Simulation summary

Compound & Symmetry & System & Method & Remark & Result \\
\hline
Mo & Im-3m, cubic & unsupported (100) film with a thickness of 0.63 nm, made, 4 atomic layers thick, top surface covered by an ordered fluorine overlayer at 10.1 atoms nm⁻², T = 300 K, current ∥ [001], from atomic-sphere projections & r²SCAN & - & fraction of the ballistic conductance carried by the adsorbed F atoms 1.6 %; G_layer/G_total (ballistic, layer 1 from the top) 26.6 %; G_layer/G_total (ballistic, layer 2 from the top) 16.1 %; G_layer/G_total (ballistic, layer 3 from the top) 15.3 %; G_layer/G_total (ballistic, layer 4 from the top) 40.5 % \\
Ru & P63/mmc, hexagonal & isolated [0001] wire in vacuum, 0.8 nm in diameter,, periodic cell of 16 atoms, current parallel to the wire at 300 K, weighted by atomic-sphere projections & r²SCAN & magnetic here, unlike the bulk, perhaps spuriously & G_undercoordinated/G_total (ballistic) 85.0 % \\
CoSi & P213, cubic & unsupported (100) film with a thickness of 1.1 nm, made, 20 atomic layers, Co/Si termination on both surfaces, each cut 0.87 Å above the next Co/Si layer, ordered O adlayer on the top surface at 5.2 atoms/nm², T = 300 K, transport along the higher-conductance in-plane <100> direction, projected onto atomic spheres & r²SCAN & magnetic here, unlike the bulk, perhaps spuriously & G_layer/G_total (ballistic, layer 6 from the top, Si) 0.4 %; G_layer/G_total (ballistic, layer 7 from the top, Si) 0.4 %; G_layer/G_total (ballistic, layer 8 from the top, Co) 8.1 %; G_layer/G_total (ballistic, layer 9 from the top, Co) 7.8 %; G_layer/G_total (ballistic, layer 10 from the top, Si) 0.5 %; G_layer/G_total (ballistic, layer 11 from the top, Si) 0.6 % \\
Os & P63/mmc, hexagonal & isolated [2-1-10] wire in vacuum, 0.81 nm in diameter,, periodic cell of 10 atoms, current parallel to the wire at 300 K, weighted by atomic-sphere projections & r²SCAN & magnetic here, unlike the bulk, perhaps spuriously; functionals differ widely on its moments; its moments gain little, and may vanish with more k-points & G_undercoordinated/G_total (ballistic) 89.0 % \\
CoSi2 & Fm-3m, cubic & unsupported (111) film with a thickness of 1.23 nm, made, atomic layers: 12, termination: Si on Co (both surfaces), as-cut outer layer spacing: 0.77 Å, adsorbate: O (ordered, top surface, 8.2 atoms/nm²), temperature: 300 K, current direction: [10-1], projection: atomic spheres & r²SCAN & - & G_layer/G_total (ballistic, layer 6 from the top, Si) 2.4 %; G_layer/G_total (ballistic, layer 7 from the top, Si) 2.4 %; G_layer/G_total (ballistic, layer 8 from the top, Co) 17.1 %; G_layer/G_total (ballistic, layer 9 from the top, Si) 2.3 %; G_layer/G_total (ballistic, layer 10 from the top, Si) 2.8 %; G_layer/G_total (ballistic, layer 11 from the top, Co) 21.6 % \\
NiAl & Pm-3m, cubic & unsupported (110) film with a thickness of 2.23 nm, made, 11-layer slab at 300 K, current in the [001] direction, from site projections within atomic spheres & r²SCAN & - & layer-resolved ballistic conductance fraction (layer 1 from the top, mixed Al–Ni plane) 10.9 %; layer-resolved ballistic conductance fraction (layer 2 from the top, mixed Al–Ni plane) 8.9 %; layer-resolved ballistic conductance fraction (layer 3 from the top, mixed Al–Ni plane) 9.1 %; layer-resolved ballistic conductance fraction (layer 4 from the top, mixed Al–Ni plane) 8.5 %; layer-resolved ballistic conductance fraction (layer 5 from the top, mixed Al–Ni plane) 8.3 %; layer-resolved ballistic conductance fraction (layer 6 from the top, mixed Al–Ni plane) 8.6 % \\